Computed values

Q: What does PBEsol+DMFT at 600 K, paramagnetic give for murdochite-type Ni6MnO8 in Fm-3m?
A: The maximum instantaneous local moment along a single axis (DMFT) is 3.12 μ_B, the largest long-lived local moment along one axis in paramagnetic DMFT is 3.0 μ_B and the DMFT band gap in the paramagnetic phase is 3.1 eV.

Q: What does PBEsol+DMFT at 600 K, paramagnetic give for MnHfBr6 in P-31c?
A: The maximum instantaneous local moment along a single axis (DMFT) is 4.86 μ_B, the largest long-lived local moment along one axis in paramagnetic DMFT is 4.8 μ_B and the DMFT band gap in the paramagnetic phase is 2.8 eV.

Q: What does PBEsol+DMFT at 600 K, paramagnetic give for LaMn7O12 in Im-3?
A: The maximum instantaneous local moment along a single axis (DMFT) is 4.03 μ_B, the largest long-lived local moment along one axis in paramagnetic DMFT is 4.0 μ_B and the DMFT gap in the paramagnetic phase is 0.0 eV.

Task: estimate the PBEsol+DMFT at 600 K, paramagnetic result for Sr3Mn2O7 in I4/mmm.
Answer: maximum instantaneous local moment along a single axis (DMFT) 3.14 μ_B, largest long-lived local moment along one axis in paramagnetic DMFT 2.9 μ_B and DMFT band gap in the paramagnetic phase 0.9 eV